First-principles data

When AuTi2Mg (#4) is calculated with r2SCAN, the net magnetic moment is 0.0 μB per atom.

When Mo4NaO12 (#121) is calculated with r²SCAN+U, the net magnetic moment is 0.0 μB per atom.

When VZn3O5 (#2) is calculated with r²SCAN+U+rVV10, the net magnetic moment is 0.0 μB per atom.

When Fe2O5As (#12) is calculated with r²SCAN+U, the net magnetic moment is 0.0 μB per atom.

We ran r2SCAN on InLu3O (#221) and found that its net magnetic moment is 0.0 μB per atom.

We ran r²SCAN+rVV10 on VTiCl4 (#13) (remark: the magnetic order is undecided) and found that its net magnetic moment is 0.2 μB per atom.

When Co8Mg3LiCsSi16O40F8 (#5) is calculated with r²SCAN+U+rVV10 (remark: the magnetic order is undecided), the net magnetic moment is 0.3 μB per atom.

We ran r²SCAN+rVV10 on ordered SnSe0.25S0.75 (#146) and found that its net magnetic moment is 0.0 μB per atom.